compound; space group; case; functional; remark; result
WAs2; C2/m; -; PET-MAD-S 1.6 (machine-learned potential); -; E_form -0.1 eV per atom
K2Li2HfS4; C2/m; -; HSE06 hybrid DFT; -; bulk elastic modulus 39 GPa
Pb4CdS3Se2; I4/mmm; +2.4% axial strain along [001] at fixed cross-section; DFT (PBEsol); -; "total energy per atom referenced to zero strain 4.863 meV atom⁻¹; uniaxial normal stress (compression negative) 2.366 GPa"
ZnTlN3O6; R3; in the unit cell of CdTlN3O6; HSE06 hybrid DFT; -; calculated E_gap 4.1 eV
KAlHfTiO6; F-43m; -; DFT (PBEsol); -; frequency of the lowest Γ-point optical mode (negative values denote imaginary frequencies) -351.8 cm^-1
Heusler TiFe2Ga; -; biaxial ε∥ = +1.5%, (001) plane; AM05; -; magnetization M 0.2 μ_B/atom
Sb2Se2Te; R-3m; under uniaxial strain of -2% in the [0001] direction; r2SCAN+D4; -; "total energy per atom referenced to zero strain 1.149 meV atom⁻¹; uniaxial normal stress (compression negative) -0.605 GPa"
hcp Cd; -; 4.5 GPa; rSCAN; doubtful; avg. Fermi velocity vF 12.99 10⁵ m/s
ScGaN2; R-3m; -; r2SCAN meta-GGA; -; frequency of the lowest Γ-point optical mode (negative values denote imaginary frequencies) 138.7 cm^-1
Hg3ZnS2Te2; P3m1; biaxial ε∥ = +2.4%, (0001) plane; vdW-DF2; -; cell volume per atom 34 Å^3/atom
MoCo5; Cmmm; biaxial ε∥ = +3%, (100) plane; BEEF-vdW; -; magnetization M 0.9 μ_B/atom
CrCo2Ge; P4/mmm; biaxial ε∥ = +1.6%, (110) plane; PBEsol+SOC; -; magnetization M 1.0 μ_B/atom
Cs2PdS2; Cmc21; biaxial ε∥ = -2.4%, (100) plane; HSE06 hybrid DFT; -; cell volume per atom 29 Å^3/atom
MgLa2GeO6; R-3; biaxial ε∥ = -1%, (0001) plane; DFT (PBEsol); -; effective mass of electrons 1.70 m_e
ordered AlP0.25As0.75; Amm2; -; GFN1-xTB (tight binding); -; "Hill-averaged shear modulus GH 30.39 GPa; modulus of elasticity (Hill average) 79.41 GPa; Poisson's ratio (Hill) 0.307; estimated Vickers hardness (empirical correlation) 4.589 GPa; aggregate compressional wave velocity VP 5.576 km s⁻¹; isotropic aggregate VS 2.945 km s⁻¹"
MnNbCo4; F-43m; -; DFT (PBEsol); -; cell volume per atom 12 Å^3/atom